Simulation summary

bare Ir(111), surface Ir atom (bonded to 9 Ir, and to Hf of the adsorbate; 0.1 Å above the adsorbate-free surface's top heavy atom) beside the adsorbed product of the step Hf(NMe2)4 → Hf(NMe2)3* + NMe2*, coverage 0.98 per nm² / r2SCAN on r2SCAN+rVV10 geometries (remark: the product may have lower forms) / Bader charge of Ir (ground state) -0.42 e / Bader charge of Ir (with the core hole, counting its charge) -0.54 e